Calculated properties

Mn diffusion along the Σ5 (210)[001] symmetric tilt grain boundary in fcc Rh by PBEsol (remark: the same calculation in r2SCAN missed its lab check) → Mn_Rh–V_Rh pair migration barrier along [001] 1.22 eV, Mn_Rh–V_Rh pair migration barrier along [1-20] 1.54 eV, E_m of the Mn interstitial/interstitialcy along [001] 1.28 eV, E_m of the Mn interstitial/interstitialcy along [1-20] 1.65 eV